formula & case & theory & remark & result \\
\hline
La on Ti's site in a stack of amorphous HfO2 between TiN(001) electrodes & 0.7 Å from the electrode's outer plane at interface 1, at a site bonded to 5 N + 1 O, 8.6×10¹³ per cm² & DFT-PBEsol & one site in one model & Bader charge of the La atom 1.81 e \\
C-type Sc$_2$O$_3$ & La substitutional on Sc (LaSc), on the 8a site with 6 O neighbours at a mean 2.12 Å & DFT-r2SCAN & - & Bader charge of the La atom (defect charge +2) 2.11 e \\